Simulation summary

r2SCAN+D4 run on Cd2MgS6Zn3 (P3m1), As_S (site 3 of 6), 1 in 24 (remark: doubtful: it includes the strain energy of another functional's geometry) finished: substitution energy = 2.63 eV
r2SCAN+SOC run on ordered Sn0.25Si0.75 (Pm), Pb_Sn (site 3 of 3), 1 in 6 (remark: doubtful: it includes the strain energy of another functional's geometry) finished: substitution energy = 0.58 eV
LDA run on ordered Mg0.125Cd0.75Zn0.125Se (P-42m), Te_Se (next to 3 Cd and 1 Mg), 1 in 16 (remark: doubtful: it includes the strain energy of another functional's geometry) finished: substitution energy = 0.54 eV
PBEsol+D3(BJ) run on AuInTe2 (P21), As substituting for Te (4-fold site), 1 in 16 (remark: doubtful: it includes the strain energy of another functional's geometry) finished: substitution energy = 0.51 eV
vdW-DF-C09 run on Cd2S7Zn5 (R3m), I_S (site 5 of 7), 1 in 21 (remark: doubtful: it includes the strain energy of another functional's geometry) finished: substitution energy = 2.19 eV
HSE06 run on AlNbO6Pb2 (Fm-3m), Sn_Pb, 1 in 8 finished: substitution energy = 0.42 eV
MACE-MPA-0 (machine-learned potential) run on Ta3W5 (Im-3m), Zr_Ta, 1 in 12 finished: substitution energy = 0.85 eV
LDA run on AsBa2BiCd (Cmc21), Ge_As, 1 in 6 (remark: doubtful: it includes the strain energy of another functional's geometry) finished: substitution energy = 1.57 eV